Calculated properties

Calculations on a surface Ru atom (bonded to 6 Al and 4 Ru, and to S of the adsorbate; 0.2 Å above the adsorbate-free surface's top heavy atom) beside intact adsorbed thiophene on pristine RuAl(110) (coverage 1.00 per nm²) with RPBE ΔSCF on r2SCAN+rVV10 geometries (remark: its lab check passed, but had no case like this; at best metastable, as a reacted form is lower) yield a Ru 3d5/2 binding energy shift relative to the substrate peak of 0.21 eV.
With scalar-relativistic MP2, we obtain for the Ti–La pair (neutral atoms, isolated) (lowest electronic state found, relative to the separate atoms) (remark: not checked against measurements; far from CCSD(T), as second order isn't enough) an interatomic potential at 1.5 Å of 17.28 eV and an interatomic potential at 1.6 Å of 9.707 eV.
Calculations on O replacing N at the 180° (10-10) DW in wurtzite-phase GaN (the zigzag inversion boundary IDB*, charge +1, one defect per 99 Å² of wall, wall moving held flat) with HSE06 on r2SCAN+rVV10 geometries (remark: not checked against measurements; the path didn't fully converge; uncorrected for its images' field, which can attract the wall) yield a migration barrier for the domain-wall step through the defect, easier direction of 3.127 eV, a ΔE‡ of the domain-wall step through the defect, harder direction of 3.408 eV, an overall migration barrier of the domain wall past the defect in the easier direction of 3.628 eV and an overall migration barrier of the domain wall past the defect in the harder direction of 3.636 eV.
With HSE06-D3(BJ)//r2SCAN+rVV10, we obtain for the etch step (*N)2(*NH)Si(NH2) + HI(g) → (*N)2(*NH)SiI + NH3(g) (HI replacing NH2) on β-phase Si3N4(0001) with mixed surface termination, 6.0 NH2 plus 6.0 NH per nm² (1.50 nm² cell) (remark: not checked against measurements) a ΔE (separated reactants → separated products) of -0.48 eV, a ΔE from separated reactants to adsorbed products, prior to desorption of -0.76 eV and an energy to desorb the gaseous product of 0.28 eV.
Calculations on the reaction ZrI4* → ZrI3* + I* on Si-terminated ZrSi2(021) (axes c < a < b) with rev-vdW-DF2 (remark: this method missed its lab check) yield an activation energy from the adsorbed reactant of 0.10 eV and an apparent activation energy relative to the gas-phase reactant of -2.19 eV.
Calculations on Mo(CH3NCH2)(ads) on Mo3Si(110) with Si termination with r2SCAN+rVV10//rev-vdW-DF2 (remark: the same calculation in rev-vdW-DF2 missed its lab check) yield a ΔE_form (ref. Mo(s), CH4(g), NH3(g), H2(g)) of 2.50 eV.
With DD-RSH-CAM, we obtain for a vanadium-for-germanium substitution in cristobalite-like GeSe2 (I-42d) a d_min(V–Se), q = 0 of 2.33 Å, a displacement of V from the lattice site in charge state 0 of 0.01 Å, a d_min(V–Se), q = -1 of 2.43 Å, a displacement of V from the lattice site in charge state -1 of 0.01 Å, a d_min(V–Se), q = -2 of 2.54 Å and a displacement of V from the lattice site in charge state -2 of 0.26 Å.
Calculations on Mo_3 cluster on the bare TiN(111) surface with Ti as the outermost layer (lowest form found, unreacted with the surface) with PBEsol (remark: the same calculation in r2SCAN+rVV10 missed its lab check; includes a change of the slab's own moment; the slab's magnetism may be an artefact) yield an E_form per atom (vs. bulk metal) of 1.22 eV and an E_bind per atom, free-atom reference (positive = stable) of 5.90 eV.
Calculations on the aqueous [FeCl2(H2O)4]⁺ ion (octahedral, sextet) with B3LYP-D4/C-PCM with no outer waters yield an O–H bond length for the most positively charged H of 0.973 Å, a ZPE correction of 266.9 kJ/mol and a Fe coordination number of 6.
Calculations on aluminum- and yttrium-doped Pca2_1 Hf0.5Zr0.5O2 with the two dopants on 6.25% and 6.25% of the cation sites respectively and 3.12% of the O sites vacant for charge compensation (stress-free, one quasi-random Hf14Zr14Al2Y2O62 cell, single domain, axis 1 the long one and 3 along the polarization as counted from fluorite) with PBEsol (remark: not checked against measurements) yield an elastic modulus C44 of 57 GPa, an elastic modulus C55 of 51 GPa and an elastic modulus C66 of 94 GPa.
Calculations on the gas-phase dissociative electron attachment e⁻ + Hf(NMe2)2(OEt) → Hf(NMe2)2 + OEt⁻ with PBE0-D3(BJ)//ωB97X-D3(BJ) (remark: not checked against measurements) yield a thermodynamic energy threshold E_thr at 0 K of 3.42 eV.
With RPBE, we obtain for N at the Σ3 (112)[1-10] symmetric tilt grain boundary in fcc Rh (one solute atom per 0.71 nm²) (remark: only its sign in r2SCAN was checked against measurements) a change in ideal work of separation per segregant atom, Rice-Wang thermodynamic model, segregant at its most favourable site on either fracture surface (negative if embrittling) of -1.70 eV.
Calculations on the nearest metal to an H on metal at an O vacancy holding one H (charge -1; with two electrons trapped on metals) in amorphous oxide with a metal composition of In:Ga:Zn = 5:1:6 with HSE06 on r2SCAN geometries (remark: such values missed their lab check; a learned potential made the glass; most sites may ionize in a larger cell; some sites aren't minima in HSE06; some sites include a lasting rearrangement of the glass; most sites are probably less stable than at charge +1) yield a magnitude of the ⁷¹Ga quadrupole coupling constant C_Q, averaged over 4 sites where the metal is Ga of 19.9 MHz, a ⁷¹Ga nuclear quadrupole coupling constant C_Q (smallest absolute value, 4 sites with Ga in that position) of 15.6 MHz, a largest magnitude of the ⁷¹Ga quadrupole coupling constant C_Q over 4 sites where the metal is Ga of 27.4 MHz and a 1σ variability of the ⁷¹Ga QCC magnitude (C_Q) among 4 Ga sites of 5.1 MHz.
Calculations on the silyl-transfer reaction Si(CH3)4 + Si2H6 → CH3Si(CH3)2SiH3 + SiH3CH3 in the gas phase with PBE0-D3(BJ)//ωB97X-D3(BJ) (remark: not checked against measurements) yield a ΔH‡ (298 K, singlet path, vs. separated reactants) of 327.6 kJ/mol.
With PBE0-D3(BJ), we obtain for the gas-phase reaction InF3(SMe2) → InF3 + Me2S (remark: this method missed its lab check) a bond dissociation enthalpy at 298 K of 125.5 kJ/mol and a reaction entropy change at 298 K, 1 bar of 139 J/(mol K).
With r2SCAN+rVV10, we obtain for a 2-atom Rh cluster on monolayer 1T-SnS2 (lowest flat-lying form) (remark: the flat form isn't level) a shortest Rh-Rh distance in the cluster of 2.62 Å, a d_min(S_surf) of 2.27 Å, an overall charge state of the cluster from Bader charge analysis of 0.39 e, a m_s of the cluster (Hirshfeld, net) of 1.1 μ_B and an adhesion energy relative to the free cluster frozen in its supported geometry (positive = bound) of 6.19 eV.
With ωB97M-V//r2SCAN+rVV10 with a CCSD(T) cluster correction, we obtain for the reaction H(g) + H* → H2(g) (abstraction by a radical) at a surface Si atom on Si(001)-(2×1):H (2.36 nm² cell) (remark: not checked against measurements) an energy of the separated products relative to the separated reactants of -1.04 eV, an energy of the adsorbed products relative to the separated reactants, before desorption of -1.08 eV and a desorption energy of the volatile product of 0.03 eV.
With rev-vdW-DF2, we obtain for subsurface phosphorus occupying an interstitial position in Ir(111) (1.7 P atoms/nm², most stable site 2.15 to 4.3 Å deep) (remark: a host atom moved far off its site) a maximum host-atom displacement of 1.45 Å and an energy penalty for host lattice deformation of 4.28 eV.
With RPBE on rescaled r2SCAN geometries, we obtain for a neutral aluminum vacancy in Al3Sc intermetallic (Pm-3m) (removed Al referred to the pure element) (remark: not checked against measurements) a defect formation energy of 1.4 eV.
With transition-state theory on PBE0-D3(BJ)//ωB97M-V, we obtain for the gas-phase reaction MoHI3 → MoI2 + HI (remark: not checked against measurements; the products need a change of spin) a log10(k∞/s⁻¹) at 200 °C of -11.9, a log10(k∞/s⁻¹) at 300 °C of -7.3 and a log10(k∞/s⁻¹) at 400 °C of -4.1.
Calculations on scandium aluminum germanide (ScAlGe) (Cmcm) (r2SCAN structure, axes a < c < b) with r2SCAN + spin-orbit coupling yield a (ρ₀λ)_a, constant mean free path of 14.1 ×10⁻¹⁶ Ω m², a b-axis ρ₀λ figure of merit in the constant-mean-free-path approximation of 25.2 ×10⁻¹⁶ Ω m², a (ρ₀λ)_c, constant mean free path of 23.6 ×10⁻¹⁶ Ω m² and a product of bulk resistivity and electron mean free path ρ_0λ (constant λ, conductivity averaged over directions) of 19.6 ×10⁻¹⁶ Ω m².
Calculations on a silver-for-titanium substitution in rutile TiO2 (net spin 1 μB at charge 0 and 0 μB at charge -1, in a metastable form at charge 0) with DD-r2SCAN (remark: the spin is unsure; depends on the cell's size; such values missed their lab check) yield a full width at half maximum of the emission band at 0 K for electron capture at charge 0 of 0.55 eV.
Calculations on electron-impact ion-pair formation from gas-phase TiF(NH2) giving Ti(NH2)⁺ and F⁻ with ωB97M-V//ωB97X-D3(BJ) (remark: not checked against measurements) yield a thermodynamic energy threshold E_thr at 0 K of 9.29 eV.
With PBE0-D3(BJ)//ωB97X-D3(BJ), we obtain for gaseous SiMeEt (name: ethyl(methyl)silicon) (remark: this method's mean absolute error is over its lab check's limit) an electron affinity (adiabatic) of 0.60 eV.